First-principles data

| Formula | Case | Functional | Si-Si distance at the transition state (a bond that the reaction forms) [Å] | Cl-Si distance at the transition state (a bond that the reaction forms) [Å] | Si-Cl distance at the transition state (a bond that the reaction breaks) [Å] | Lower bound on the transition state's imaginary frequency [cm-1] |
|---|---|---|---|---|---|---|
| otherwise Br-terminated Si(001)-(2×1) | reaction SiH2Cl2(g) → SiH2Cl* + Cl* (dissociative adsorption) at the two atoms of one dimer (bare Si and bare Si), surface cell area 2.36 nm² | r2SCAN+rVV10 | 2.76 | 2.21 | 2.33 | 96 |